DFT results

crystal  space group  system  theory  computed Eg [eV]  measured
ordered VSnS3.5Se0.5  P3m1  +2% [11-20] uniaxial strain  r2SCAN+D3(BJ)-ATM  0.00  -
α-gallia  -  -  GW (G₀W₀@PBE)  4.51  band gap = 5.1 eV (α, corundum)
HfSSe  P21/m  -0.8% uniaxial strain along [001]  HSE  1.20  -
Ge3ZrO8  Amm2  lattice fixed to that of Hf3ZrO8  LDA  0.00  -
ilmenite potassium metaantimonate  -  -  B3LYP  4.86  -
Ta3VO10  Pm  under an applied pressure of 20 GPa  r2SCANh  2.78  -
Cd3CoSe2S2  Amm2  FM spin arrangement  RPBE  0.50  -
lautite (CuAsS)  Pnma  -  WC  0.00  -